Computed values

gaseous Se(OH)(OEt)⁺, doublet, cation of: ethoxo(hydroxo)selenium by ωB97X-D3(BJ) -> net atomic charge of selenium in the Hirshfeld scheme 0.72 e, net Hirshfeld charge of the hydroxide ligand 0.08 e, Hirshfeld partial charge of the ethoxo group 0.20 e, spin population (Hirshfeld) of the selenium atom 0.65, Hirshfeld spin on the coordinated OH group 0.13, Hirshfeld spin population ρs(OEt) 0.21
gaseous Se(tBu)Cl, name: (tert-butyl)chloroselenium by ωB97X-D3(BJ) -> net atomic charge of selenium in the Hirshfeld scheme 0.07 e, net charge on the tert-butyl ligand from Hirshfeld population analysis 0.04 e, net atomic charge of chlorine in the Hirshfeld scheme -0.11 e